Simulation summary

PBEsol0 predicts that the Ag_In defect (site 1 of 2) in bixbyite In2O3 (1 in 16) has a calculated maximum bandgap in the neighbourhood of the Fermi energy of 2.896 eV, a calculated ε(lowest unoccupied) − ε(highest occupied) of 2.896 eV, a total magnetization of the cell of 2 Bohr magnetons and a largest on-site spin moment of 0.840 Bohr magnetons. Experiment gives undoped In2O3 (cubic bixbyite, Ia-3) a band gap of 2.9 eV (indirect).
HSE predicts that a neutral Ge interstitial in GeSi7 (space group P-4m2) (64-atom cell) has a calculated maximum bandgap in the neighbourhood of the Fermi energy of 1.021 eV and a calculated ε(lowest unoccupied) − ε(highest occupied) of 0.000 eV.
DD-RSH-CAM gives the V_Br^× defect (site 2 of 2) in PtBr2I2 (space group No. 2) (30-atom cell) a calculated maximum bandgap in the neighbourhood of the Fermi energy of 1.497 eV, a calculated ε(lowest unoccupied) − ε(highest occupied) of 1.497 eV, a total magnetization of the cell of 1 Bohr magnetons and a largest on-site spin moment of 0.401 Bohr magnetons.
GGA-PBEsol predicts that Cs2RbFeF6 (space group No. 225) (remark: doubtful: the result may have an error that comes from the set-up or the analysis) has a calculated maximum bandgap in the neighbourhood of the Fermi energy of 1.600 eV.
HSE gives Al5As2Sb3 (space group R3m) a calculated maximum bandgap in the neighbourhood of the Fermi energy of 1.270 eV and a calculated ε(lowest unoccupied) − ε(highest occupied) of 1.270 eV.
GGA-PBEsol predicts that Pb6SSe2Te3 (space group No. 156) has a calculated maximum bandgap in the neighbourhood of the Fermi energy of 0.346 eV and a calculated ε(lowest unoccupied) − ε(highest occupied) of 0.346 eV.
GGA-PBEsol predicts that the V_O^× defect (next to 2 Ca, 2 Mg and 2 Zn) in CaMg6ZnO8 (space group No. 123) (32-atom cell) has a calculated maximum bandgap in the neighbourhood of the Fermi energy of 1.246 eV and a calculated ε(lowest unoccupied) − ε(highest occupied) of 0.880 eV.
RS-DDH gives the Bi_Sb defect (8-fold site) in RbSb (space group No. 14) (1 in 16) a calculated maximum bandgap in the neighbourhood of the Fermi energy of 1.373 eV and a calculated ε(lowest unoccupied) − ε(highest occupied) of 1.373 eV. In the lab, undoped RbSb (P212121) shows a band gap of 0.88 eV.